First-principles data

r2SCAN predicts that YWN3 (space group C2/m, no. 12) has an electron effective mass of 0.49 electron masses. r²SCAN+U predicts that LiFe(HPO3)2 (space group I-42d) has a nearest neighbours (H–P) of 1.40 Å, a nearest neighbours (P–O) of 1.52 Å, a nearest neighbours (Li–O) of 1.96 Å and a nearest neighbours (Fe–O) of 1.98 Å. r2SCAN predicts that TiFeNiGa (space group F-43m, no. 216) has an interband ε2 (3 eV) of 23 and an interband ε2 (5 eV) of 9.3. r2SCAN gives Mn3Al (space group Pmmm) a states at the Fermi level of 0.46 per eV per atom. r²SCAN+rVV10 predicts that C8H7IO4 (space group Fdd2, no. 43) has a mean Bader charge (C) of 0.48 e, a mean Bader charge (H) of 0.10 e, a mean Bader charge (O) of -1.17 e and a mean Bader charge (I) of 0.19 e. r2SCAN gives BaSrAgGe3 (space group Fmmm, no. 69) a quadrupole coupling size (Sr) of 4.80 MHz, a highest NQR line (Sr) of 0.791 MHz, a field gradient Vzz (Ag) of 12.8 ×10²¹ V/m² and a field gradient's asymmetry (Ag) of 0.01. r²SCAN+U gives iron(III) tantalate (FeTaO4) (space group C2/m, no. 12) an elastic constant (C46) of -0.8 GPa. r2SCAN gives MoCr2Ni9 (space group P4/mmm, no. 123) a mean Bader charge (Mo) of 0.78 e, a mean Bader charge (Cr) of 0.83 e and a mean Bader charge (Ni) of -0.27 e. r2SCAN gives Na2LiAgSe2 (space group Ibam, no. 72) a field gradient Vzz (Na) of 0.126 ×10²¹ V/m², a field gradient's asymmetry (Na) of 0.07, a quadrupole coupling size (Na) of 0.317 MHz, a highest NQR line (Na) of 0.159 MHz, a field gradient Vzz (Li) of -0.045 ×10²¹ V/m² and a field gradient's asymmetry (Li) of 0.34. r2SCAN predicts that Sr2NiRh3Ga4 (space group P-4m2, no. 115) has a field gradient Vzz (Sr) of 1.09 ×10²¹ V/m², a field gradient's asymmetry (Sr) of 0.72, a quadrupole coupling size (Sr) of 8.05 MHz, a highest NQR line (Sr) of 1.28 MHz, a field gradient Vzz (Ni) of 0.53 ×10²¹ V/m² and a field gradient's asymmetry (Ni) of 0.00. r2SCAN gives V2CrNi9 (space group P4/mmm, no. 123) a log moment slope with log volume of 0.86 and a hydrostatic bulk modulus of 218 GPa. r²SCAN+rVV10 gives RhTiTe4 (space group C2/m, no. 12) a mean Bader charge (Rh) of -0.15 e, a mean Bader charge (Ti) of 1.48 e and a mean Bader charge (Te) of -0.33 e. r2SCAN gives Gd4FeO4Se4 (space group C2/m, no. 12) a states at the Fermi level of 0.18 per eV per atom. r²SCAN+rVV10 predicts that Np(BH4)4 (space group P42/nmc, no. 137) has a nearest neighbours (B–H) of 1.19 Å and a nearest neighbours (Np–H) of 2.25 Å. r2SCAN predicts that CsAgTeF6 (space group P1, no. 1) has a field gradient Vzz (Cs) of 5.51 ×10²¹ V/m², a field gradient's asymmetry (Cs) of 0.37, a quadrupole coupling size (Cs) of 0.457 MHz, a highest NQR line (Cs) of 0.097 MHz, a field gradient Vzz (Ag) of -12.7 ×10²¹ V/m² and a field gradient's asymmetry (Ag) of 0.91. r2SCAN predicts that Ta2FeNi9 (space group P4/mmm) has a mean interband ε2 from 800 to 2500 nm of 37.